Simulation summary

| Formula | Symmetry | System | Theory | Remark | Result |
|---|---|---|---|---|---|
| Zr2GeSi3 | C2/m | - | DFT (LDA) | - | calculated energy gap 0.00 eV |
| rhombohedral bismuth ferrite | - | - | DFT-PBEsol | doubtful | calculated largest E_g near the Fermi energy 0.831 eV; calculated HOMO-LUMO gap 0.831 eV |
| LiCa3MgB3N6 | R-3m | N-site O, site fraction 1/12 | SevenNet-l3i5 (machine-learned potential) | - | substitution energy E_sub -2.23 eV |
| RbTiPBr2(11-20) surface | P-6m2 | 4.2 Å thick | DFT-r2SCAN | doubtful: it includes the strain energy of another functional's geometry | surface energy per unit area 0.19 J/m^2 |